First-principles data

We ran PBE0@PBE on the (100) surface plane of orthorhombic ordered AlSe0.5S0.5 (Pmn2_1) (5.6-Å-thick slab) and found that its ionisation energy is 5.75 eV. When Pb replacing Ge (site 2 of 7) in monoclinic ordered Si0.5Ge0.5 (Cm) (1/21 substitution) is calculated with DFT (PBE), the a-axis length is 6.904 Å, the b-axis lattice constant is 3.986 Å, the lattice parameter c is 22.93 Å, the average distance from the dopant site to its 4 nearest neighbors is 2.636 Å and the relative change in mean atomic volume is 1.489 %.